HF2⁻-induced rupture of the Si–Cl bond of SiCl(OH)2-Cl in aqueous media (associative attack at 1 molar etchant, with 3 more water molecules included explicitly) was studied in ωB97M-V/C-PCM//B3LYP-D4 (remark: this method missed its lab check), where its free energy of the pre-reaction complex with respect to the isolated reactants at 25 °C equals -2.1 kJ/mol, its G(TS1) − G(separated reactants) for Si–F formation at 25 °C equals 30.1 kJ/mol, its G(adduct intermediate) − G(separated reactants) at 25 °C equals -28.6 kJ/mol, its free energy of the second transition state (Si–Cl bond breaking) relative to the isolated reactants at 25 °C equals -25.4 kJ/mol and its Gibbs free energy change from the separated reactants to the product complex at 25 °C equals -80.6 kJ/mol.